Ag3In (I4/mmm), (100)-oriented surface, slab thickness = 8.3 Å by DFT (PBEsol) => surface energy 1.02 J/m2